DFT results

Crystal & Theory & W-S distance (new bond in the first product) [Å] & W-S Mayer bond order (new bond in the first product) & Hirshfeld charge on the W in the first product [e] & H-Br distance (new bond in the second product) [Å] & H-Br Mayer bond order (new bond in the second product) \\
\hline
gas-phase conversion of WBr5 to W(CH3S)Br4 via protonolysis by CH3SH with release of HBr & ωB97X-D3(BJ) & 2.23 & 1.48 & 0.37 & 1.42 & 0.99 \\